## B<sub>4</sub>N<sub>2</sub>PAs (No. 156), P = 3 GPa
GFN1-xTB (tight binding) results
remark: without LO-TO splitting
highest optical phonon frequency at Γ: 981 cm^-1

## CdZn<sub>4</sub>S<sub>3</sub>Te<sub>2</sub> (No. 160), +1.5% biaxial strain parallel to (11-20), zero out-of-plane strain
PET-OMAD-S (machine-learned potential) results
remark: without LO-TO splitting
highest optical phonon frequency at Γ: 313 cm^-1

## Rb<sub>2</sub>ZnF<sub>6</sub> (No. 225), fixed Rb<sub>2</sub>HgF<sub>6</sub> cell
DFT-PBEsol results
remark: without LO-TO splitting
highest optical phonon frequency at Γ: 478 cm^-1

## LaCu<sub>2</sub>InO<sub>4</sub> (No. 164), ε<sub>biax</sub> = -3% in the (0001) plane
SevenNet-0 (machine-learned potential) results
remark: without LO-TO splitting
highest optical phonon frequency at Γ: 757 cm^-1